Simulation summary

A Zn atom (neighbours O at 1.95, 1.96 and 2.07 Å; nearest metal Ga at 2.96 Å; 2.04 Å from the defect) with the most spin in its sphere at an O vacancy (charge +1; the missing O was bonded to 1 In and 2 Zn; nearest metals Zn at 1.9 Å, Zn at 2.0 Å, In at 2.7 Å, Ga at 3.6 Å and Zn at 3.6 Å) in non-crystalline InGaZnO4 formed by cooling at 270 kelvin per picosecond was studied in HSE06 on r2SCAN geometries (remark: a learned potential made the glass; this form is never the stable one in HSE06), where its s contribution to the local spin moment in the PAW sphere equals 0.067 electrons, its α minus β p-electron population in the atom's PAW sphere equals 0.046 electrons and its on-site d spin population (PAW sphere) equals 0.003 electrons.